First-principles data

We ran r2SCAN+U on GaGeMoO6 in P42nm (T = 600 K) and found that its cubic anharmonicity of the forces at classical thermal amplitudes as a percentage of the harmonic term is 17, its % of heat-carrying phonon scattering from 4ph processes is 6 and its coherence contribution to lattice thermal conductivity in percent is 14.
When Ti8ON7 in Fm-3m (at 300 K) is calculated with r2SCAN, the cubic anharmonicity of the forces at classical thermal amplitudes as a percentage of the harmonic term is 14 and the % of heat-carrying phonon scattering from 4ph processes is 6.
We ran r2SCAN on ZnSb2O6 (zinc antimonate) in P42/mnm (T = 300 K) and found that its cubic anharmonicity of the forces at classical thermal amplitudes as a percentage of the harmonic term is 13, its % of heat-carrying phonon scattering from 4ph processes is 6 and its coherence contribution to lattice thermal conductivity in percent is 2.
We ran r2SCAN+rVV10 on CsGa3S5 in P21/c (T = 300 K) and found that its cubic anharmonicity of the forces at classical thermal amplitudes as a percentage of the harmonic term is 19, its % of heat-carrying phonon scattering from 4ph processes is 9 and its coherence contribution to lattice thermal conductivity in percent is 15.
When BeO (beryllium monoxide) in F-43m (T = 300 K) is calculated with r2SCAN, the cubic anharmonicity of the forces at classical thermal amplitudes as a percentage of the harmonic term is 12, the % of heat-carrying phonon scattering from 4ph processes is 5 and the coherence contribution to lattice thermal conductivity in percent is 0.00.
When CeS2 (cerium disulfide) in Pnma (T = 600 K) is calculated with r2SCAN, the cubic anharmonicity of the forces at classical thermal amplitudes as a percentage of the harmonic term is 24, the % of heat-carrying phonon scattering from 4ph processes is 8 and the coherence contribution to lattice thermal conductivity in percent is 16.
When Sr2BiAlS5 in Cmc21 (T = 300 K) is calculated with r2SCAN, the cubic anharmonicity of the forces at classical thermal amplitudes as a percentage of the harmonic term is 19, the % of heat-carrying phonon scattering from 4ph processes is 12 and the coherence contribution to lattice thermal conductivity in percent is 13.
We ran r2SCAN on Y2BiIrO8 in Cmmm (T = 300 K) and found that its cubic anharmonicity of the forces at classical thermal amplitudes as a percentage of the harmonic term is 15, its % of heat-carrying phonon scattering from 4ph processes is 6 and its coherence contribution to lattice thermal conductivity in percent is 2.
We ran r2SCAN on Y2ZrS5 in Pnma (T = 600 K) and found that its cubic anharmonicity of the forces at classical thermal amplitudes as a percentage of the harmonic term is 22, its % of heat-carrying phonon scattering from 4ph processes is 6 and its coherence contribution to lattice thermal conductivity in percent is 23.
We ran r2SCAN on Gd4Al4O11 in Pm (at 300 K) and found that its cubic anharmonicity of the forces at classical thermal amplitudes as a percentage of the harmonic term is 12, its % of heat-carrying phonon scattering from 4ph processes is 5 and its coherence contribution to lattice thermal conductivity in percent is 10.
We ran r2SCAN on Ga7AlO12 in P-1 (T = 600 K) and found that its cubic anharmonicity of the forces at classical thermal amplitudes as a percentage of the harmonic term is 20 and its % of heat-carrying phonon scattering from 4ph processes is 7.
We ran r2SCAN+rVV10 on suredaite (PbSnS3) (T = 600 K) and found that its cubic anharmonicity of the forces at classical thermal amplitudes as a percentage of the harmonic term is 24, its % of heat-carrying phonon scattering from 4ph processes is 15 and its coherence contribution to lattice thermal conductivity in percent is 22.